When a surface Pt atom (bonded to 9 Pt, and to O of the adsorbate; level with the adsorbate-free surface's top heavy atom) beside intact adsorbed acetylacetone (enol) on clean (111) surface of platinum (coverage = 0.94/nm2) is calculated with r²SCAN ΔSCF on r²SCAN+rVV10 geometries (remark: its lab check passed, but had no case like this), the core-level Pt 4f7/2 binding energy (from the Fermi level, calibrated to one measured line) is 71.29 eV, the core-level Pt 4f7/2 binding-energy shift (relative to the substrate's own line) is 0.23 eV, the initial-state part of the Pt 4f7/2 shift (relative to the substrate's own line) is 0.14 eV and the final-state (screening) part of the Pt 4f7/2 shift (relative to the substrate's own line) is 0.09 eV.